transition-state theory on optB88-vdW//r²SCAN+rVV10 gives the reaction GaCl3 → GaCl2* + Cl* at a full inhibitor layer of butanethiol (bound by BuSH → C4H9S* + ½ H2; 5.6 per nm²), less one molecule per cell, on TiN (100), bare (in-plane cell area 1.78 nm², pressure of the gas 10 Pa) (remark: not checked against measurements; from a constrained structure, not a true saddle; other bonds change too; the reference layer relaxed to a lower form; the top may be a constrained point on the way into the layer; with estimated vibrations) a log10 of the net turnover frequency in s⁻¹ at 150 °C, neglecting competing reactions of -0.9, a log10 of the net turnover frequency in s⁻¹ at 250 °C, neglecting competing reactions of -0.8 and a log10 of the net turnover frequency in s⁻¹ at 350 °C, neglecting competing reactions of -0.7.
transition-state theory on optB88-vdW//r²SCAN+rVV10 gives the reaction O-[C3H9Si]* + WF6 → O-WF5* + [C3H9Si]F at a full inhibitor layer of (dimethylamino)trimethylsilane (bound by SiMe3(NMe2) + H* → SiC3H9* + C2H7N; 2.7 per nm²) on amorphous Al2O3 with 7.2 OH per nm² (1.11 nm² cell, gas at 10 Pa) (remark: not checked against measurements; one patch of a glass that a learned potential made; the slab has a lower form; with estimated vibrations) a log10 of the net turnover frequency in s⁻¹ at 250 °C, neglecting competing reactions of -7.9, a log10 of the net turnover frequency in s⁻¹ at 400 °C, neglecting competing reactions of -6.4 and a log10 of the net turnover frequency in s⁻¹ at 550 °C, neglecting competing reactions of -5.4.
transition-state theory on HSE06-D3(BJ)//r²SCAN+rVV10 gives the reaction [C6H5N]H* + Ru(EtCp)2 → [C6H5N]Ru(EtCp)* + EtCpH (Ru(EtCp)2 = bis(ethylcyclopentadienyl)ruthenium) at a full inhibitor layer of aniline (bound by aniline + OH* → C6H6N* + H2O; 4.6 per nm²) on hydroxylated monoclinic HfO2(-111), with 2.3 terminal OH and 2.3 bridging OH per nm² (1.31 nm² cell, gas at 10 Pa) (remark: not checked against measurements; from a constrained structure, not a true saddle; the final products' energy is unknown; with estimated vibrations) a log10 of the net turnover frequency in s⁻¹ at 150 °C, neglecting competing reactions of -120.1, a log10 of the net turnover frequency in s⁻¹ at 250 °C, neglecting competing reactions of -97.4 and a log10 of the net turnover frequency in s⁻¹ at 350 °C, neglecting competing reactions of -81.9.
transition-state theory on r²SCAN+rVV10 predicts that the reaction Ru(EtCp)2 → C14H17Ru* + H* (by C-H scission; Ru(EtCp)2 = bis(ethylcyclopentadienyl)ruthenium) at a full inhibitor layer of butanethiol (bound by BuSH → C4H9S* + H*; 4.4 per nm²) on unpassivated (010)-oriented NiSi (Pnma axes, with b the smallest lattice constant) (in-plane cell area 1.13 nm², pressure of the gas 10 Pa) (remark: not checked against measurements; a surface atom is drawn up, over an unknown barrier; from a constrained structure, not a true saddle; the final products' energy is unknown; the slab has a lower form; with estimated vibrations) has a log10 of the net turnover frequency in s⁻¹ at 150 °C, neglecting competing reactions of -43.5, a log10 of the net turnover frequency in s⁻¹ at 250 °C, neglecting competing reactions of -35.4 and a log10 of the net turnover frequency in s⁻¹ at 350 °C, neglecting competing reactions of -29.9.
transition-state theory on optB88-vdW//r²SCAN+rVV10 predicts that the reaction [C4H9S]* + MoF6 → F* + [C4H9S]MoF5* at a full inhibitor layer of butanethiol (bound by BuSH → C4H9S* + ½ H2; 6.1 per nm²) on pristine W(110) (in-plane cell area 1.48 nm², pressure of the gas 10 Pa) (remark: not checked against measurements; each molecule is taken to wait as the bound ion; from a constrained structure, not a true saddle; the adsorbed precursor is ionized, so this holds only at about one per cell; the product can fall back, so it assumes a further step that takes 1 s; the top may be a constrained point on the way into the layer; with estimated vibrations) has a log10 of the net turnover frequency in s⁻¹ at 250 °C, neglecting competing reactions of -14.5, a log10 of the net turnover frequency in s⁻¹ at 400 °C, neglecting competing reactions of -12.2 and a log10 of the net turnover frequency in s⁻¹ at 550 °C, neglecting competing reactions of -12.2.
transition-state theory on ωB97M-V//r²SCAN+rVV10 predicts that the reaction Si-H* + RuCp2 → Si-Ru(C5H5)* + CpH (RuCp2 = bis(cyclopentadienyl)ruthenium) on α-cristobalite SiO2(101) surface with 4.9 Si-H groups per nm² (in-plane cell area 1.63 nm², pressure of the gas 10 Pa) (remark: r2SCAN+rVV10 missed its lab check on sticking probabilities) has a log10 of the net turnover frequency in s⁻¹ at 150 °C, neglecting competing reactions of -25.3, a log10 of the net turnover frequency in s⁻¹ at 250 °C, neglecting competing reactions of -20.3, a log10 of the net turnover frequency in s⁻¹ at 350 °C, neglecting competing reactions of -16.8 and a log10 of the net turnover frequency in s⁻¹ at 450 °C, neglecting competing reactions of -14.3.
transition-state theory on rev-vdW-DF2//r²SCAN+rVV10 gives the reaction Ru(acac)(CO)2* + H2 → RuH(CO)2* + Hacac on hydroxylated monoclinic ZrO2(-111), with 4.5 bridging OH per nm², carrying the product of Ru(acac)2(CO)2 → Ru(acac)(CO)2* + acac* (in-plane cell area 1.33 nm², pressure of the gas 10 Pa) (remark: not checked against measurements; a higher saddle may lie on the way; the precursor's own reaction is doubtful) a log10 of the net turnover frequency in s⁻¹ at 150 °C, neglecting competing reactions of -13.0, a log10 of the net turnover frequency in s⁻¹ at 250 °C, neglecting competing reactions of -10.0, a log10 of the net turnover frequency in s⁻¹ at 350 °C, neglecting competing reactions of -8.0 and a log10 of the net turnover frequency in s⁻¹ at 450 °C, neglecting competing reactions of -6.5.
transition-state theory on rev-vdW-DF2//r²SCAN+rVV10 gives the reaction [C2H3O2]* + CoCp(CO)2 → [C2H3O2]Co(C5H5)(CO)* + CO (CoCp(CO)2 = dicarbonyl(cyclopentadienyl)cobalt) at a full inhibitor layer of acetic acid (bound by AcOH → C2H3O2* + ½ H2; 6.7 per nm²) on pristine Cu(111) (in-plane cell area 1.48 nm², pressure of the gas 10 Pa) (remark: not checked against measurements; its electronic state is in doubt; with estimated vibrations) a log10 of the net turnover frequency in s⁻¹ at 150 °C, neglecting competing reactions of -18.0, a log10 of the net turnover frequency in s⁻¹ at 250 °C, neglecting competing reactions of -14.7 and a log10 of the net turnover frequency in s⁻¹ at 350 °C, neglecting competing reactions of -12.4.
transition-state theory on r²SCAN+rVV10 predicts that the reaction O-[C6H11]* + Ru(EtCp)2 → O-Ru(EtCp)* + [C6H11]EtCp (Ru(EtCp)2 = bis(ethylcyclopentadienyl)ruthenium) at a full inhibitor layer of 3-hexyne (bound by hexyne + H* → C6H11*; 2.7 per nm²), less one molecule per cell, on amorphous WO3 with 4.1 OH per nm² (a model of tungsten's native oxide) (1.46 nm² cell, gas at 10 Pa) (remark: not checked against measurements; from a constrained structure, not a true saddle; one patch of a glass that a learned potential made; the final products' energy is unknown; with estimated vibrations) has a log10 of the net turnover frequency in s⁻¹ at 150 °C, neglecting competing reactions of -52.8, a log10 of the net turnover frequency in s⁻¹ at 250 °C, neglecting competing reactions of -42.9 and a log10 of the net turnover frequency in s⁻¹ at 350 °C, neglecting competing reactions of -36.2.
transition-state theory on HSE06-D3(BJ)//r²SCAN+rVV10 gives the reaction Si-H* + Hf(MeCp)2Me(OMe) → Si-Hf(MeCp)2Me* + MeOH (Hf(MeCp)2Me(OMe) = methoxo(methyl)bis(methylcyclopentadienyl)hafnium) on (110)-oriented silicon terminated with one hydrogen per topmost surface atom (in-plane cell area 1.25 nm², pressure of the gas 10 Pa) (remark: r2SCAN+rVV10 missed its lab check on sticking probabilities; a lower path may exist; the saddle may be that of another motion; with estimated vibrations) a log10 of the net turnover frequency in s⁻¹ at 150 °C, neglecting competing reactions of -19.4, a log10 of the net turnover frequency in s⁻¹ at 250 °C, neglecting competing reactions of -16.2, a log10 of the net turnover frequency in s⁻¹ at 350 °C, neglecting competing reactions of -14.0 and a log10 of the net turnover frequency in s⁻¹ at 450 °C, neglecting competing reactions of -12.3.
transition-state theory on rev-vdW-DF2//r²SCAN+rVV10 predicts that the reaction Ru(tmm)(CO)3 → Ru(tmm)(CO)2* + CO* (Ru(tmm)(CO)3 = tricarbonyl(trimethylenemethane)ruthenium) at a full inhibitor layer of butanethiol (bound by BuSH → C4H9S* + H*; 2.5 per nm²), less one molecule per cell, on TiC (100), bare (in-plane cell area 1.21 nm², pressure of the gas 10 Pa) (remark: not checked against measurements; the product can fall back, so it assumes a further step that takes 1 s; with estimated vibrations) has a log10 of the net turnover frequency in s⁻¹ at 150 °C, neglecting competing reactions of -11.5, a log10 of the net turnover frequency in s⁻¹ at 250 °C, neglecting competing reactions of -11.9 and a log10 of the net turnover frequency in s⁻¹ at 350 °C, neglecting competing reactions of -12.4.
transition-state theory on optB88-vdW//r²SCAN+rVV10 gives the reaction HfCl4 → HfCl3* + Cl* at a full inhibitor layer of trimethoxy(propyl)silane (bound by Si(nPr)(OMe)3 → SiC6H15O3* + ½ H2; 1.8 per nm²) on pristine Pt(111) (in-plane cell area 1.67 nm², pressure of the gas 10 Pa) (remark: not checked against measurements; from a constrained structure, not a true saddle; the product can fall back, so it assumes a further step that takes 1 s; the top may be a constrained point on the way into the layer; with estimated vibrations) a log10 of the net turnover frequency in s⁻¹ at 150 °C, neglecting competing reactions of -3.8.
transition-state theory on optB88-vdW//r²SCAN+rVV10 predicts that the reaction O-H* + TiCl4 → O-TiCl3* + HCl at a full inhibitor layer of acetylacetone (enol) (bound by Hacac + OH* → C5H7O2* + H2O; 2.0 per nm²), less one molecule per cell, on amorphous TiO2 surface with an OH density of 4.1 nm⁻² (in-plane cell area 1.46 nm², pressure of the gas 10 Pa) (remark: not checked against measurements; one patch of a glass that a learned potential made; with estimated vibrations) has a log10 of the net turnover frequency in s⁻¹ at 150 °C, neglecting competing reactions of 4.3, a log10 of the net turnover frequency in s⁻¹ at 250 °C, neglecting competing reactions of 4.1 and a log10 of the net turnover frequency in s⁻¹ at 350 °C, neglecting competing reactions of 3.7.
transition-state theory on r²SCAN+rVV10 gives the reaction AlEt3 → AlEt2* + Et* (AlEt3 = triethylaluminium) at a full inhibitor layer of butanethiol (bound by BuSH → C4H9S* + ½ H2; 5.7 per nm²), less one molecule per cell, on bare Ru(0001) (1.57 nm² cell, gas at 10 Pa) (remark: not checked against measurements; from a constrained structure, not a true saddle; the product can fall back, so it assumes a further step that takes 1 s; the top may be a constrained point on the way into the layer; with estimated vibrations) a log10 of the net turnover frequency in s⁻¹ at 150 °C, neglecting competing reactions of -7.2, a log10 of the net turnover frequency in s⁻¹ at 250 °C, neglecting competing reactions of -8.9 and a log10 of the net turnover frequency in s⁻¹ at 350 °C, neglecting competing reactions of -10.0.
transition-state theory on r²SCAN+rVV10 predicts that the reaction O-H* + hexyne → O-(hexyne·H)* (with one of the surface's O pulled off it and onto the C; hexyne = 3-hexyne) on Cu2O(100) slab with 5.6 bridge-bonded OH per nm² (native Cu oxide model) (in-plane cell area 1.43 nm², pressure of the gas 10 Pa) (remark: this method missed its lab check on sticking probabilities; a lower path may exist) has a log10 of the net turnover frequency in s⁻¹ at 150 °C, neglecting competing reactions of -6.9, a log10 of the net turnover frequency in s⁻¹ at 250 °C, neglecting competing reactions of -5.9, a log10 of the net turnover frequency in s⁻¹ at 350 °C, neglecting competing reactions of -5.1 and a log10 of the net turnover frequency in s⁻¹ at 450 °C, neglecting competing reactions of -4.6.
transition-state theory on rev-vdW-DF2//r²SCAN+rVV10 predicts that the reaction O-H* + HfCp(NMe2)3 → O-Hf(NMe2)3* + CpH (HfCp(NMe2)3 = (cyclopentadienyl)tris(dimethylamido)hafnium) on wurtzite CoO(0001) with 5.7 bridging OH per nm² (a model of cobalt's native oxide) (1.40 nm² cell, gas at 10 Pa) (remark: this method missed its lab check on sticking probabilities; a higher saddle may lie on the way; a lower path may exist; includes a rearrangement of the surface; this method nearly closes the oxide's gap; with estimated vibrations) has a log10 of the net turnover frequency in s⁻¹ at 150 °C, neglecting competing reactions of -2.1, a log10 of the net turnover frequency in s⁻¹ at 250 °C, neglecting competing reactions of -2.9, a log10 of the net turnover frequency in s⁻¹ at 350 °C, neglecting competing reactions of -3.5 and a log10 of the net turnover frequency in s⁻¹ at 450 °C, neglecting competing reactions of -3.8.
transition-state theory on optB88-vdW//r²SCAN+rVV10 gives the reaction [C4H12O3Si]* + Mo(CO)6 → [C4H12O3Si]Mo(CO)5* + CO at a full inhibitor layer of butyltrihydroxysilane (bound by Si(nBu)(OH)3 → SiC4H11O3* + ½ H2; 5.2 per nm²) on pristine Mo(110) (in-plane cell area 1.54 nm², pressure of the gas 10 Pa) (remark: not checked against measurements; from a constrained structure, not a true saddle; the final products' energy is unknown; the reference layer relaxed to a lower form; with estimated vibrations) a log10 of the net turnover frequency in s⁻¹ at 150 °C, neglecting competing reactions of -54.7, a log10 of the net turnover frequency in s⁻¹ at 250 °C, neglecting competing reactions of -44.9 and a log10 of the net turnover frequency in s⁻¹ at 350 °C, neglecting competing reactions of -38.3.
transition-state theory on HSE06-D3(BJ)//r²SCAN+rVV10 predicts that the reaction Ru(tmm)(CO)3 → Ru(tmm)(CO)2* + CO (Ru(tmm)(CO)3 = tricarbonyl(trimethylenemethane)ruthenium) at a full inhibitor layer of pinacolborane (bound by HBpin + H* → BC6H12O2* + H2; 1.7 per nm²), less one molecule per cell, on a-Si3N4 with an areal density of 4.3 per nm² for NH2 and 4.3 per nm² for NH (in-plane cell area 1.16 nm², pressure of the gas 10 Pa) (remark: not checked against measurements; an unconfirmed saddle; its edge-sharing tetrahedra may be unusually reactive; one patch of a glass that a learned potential made; the slab has a lower form; with estimated vibrations) has a log10 of the net turnover frequency in s⁻¹ at 150 °C, neglecting competing reactions of -11.6, a log10 of the net turnover frequency in s⁻¹ at 250 °C, neglecting competing reactions of -9.4 and a log10 of the net turnover frequency in s⁻¹ at 350 °C, neglecting competing reactions of -7.8.
transition-state theory on ωB97M-V//r²SCAN+rVV10 predicts that the reaction O-H* + Ru(EtCp)2 → O-Ru(EtCp)* + EtCpH (Ru(EtCp)2 = bis(ethylcyclopentadienyl)ruthenium) at a full inhibitor layer of aniline (bound by aniline + OH* → C6H6N* + H2O; 3.3 per nm²) on hydroxylated hexagonal La2O3(0001) (10.0 OH/nm²) (in-plane cell area 1.20 nm², pressure of the gas 10 Pa) (remark: not checked against measurements; from a constrained structure, not a true saddle; the final products' energy is unknown; the slab has a lower form; the surface has many forms, and lower ones may exist; with estimated vibrations) has a log10 of the net turnover frequency in s⁻¹ at 150 °C, neglecting competing reactions of -66.0, a log10 of the net turnover frequency in s⁻¹ at 250 °C, neglecting competing reactions of -53.7 and a log10 of the net turnover frequency in s⁻¹ at 350 °C, neglecting competing reactions of -45.3.
transition-state theory on optB88-vdW//r²SCAN+rVV10 predicts that the reaction SiMe3(NMe2) → SiMe3* + NMe2* (SiMe3(NMe2) = (dimethylamino)trimethylsilane) on pristine Rh(111) (in-plane cell area 0.99 nm², pressure of the gas 10 Pa) (remark: r2SCAN+rVV10 missed its lab check on sticking probabilities; crowded by its periodic images; from a constrained structure, not a true saddle; its electronic state is in doubt; r2SCAN+rVV10's magnetism here may be an artefact; the product can fall back, so it assumes a further step that takes 1 s; with estimated vibrations) has a log10 of the net turnover frequency in s⁻¹ at 150 °C, neglecting competing reactions of 3.9, a log10 of the net turnover frequency in s⁻¹ at 250 °C, neglecting competing reactions of 0.9, a log10 of the net turnover frequency in s⁻¹ at 350 °C, neglecting competing reactions of -1.4 and a log10 of the net turnover frequency in s⁻¹ at 450 °C, neglecting competing reactions of -3.1.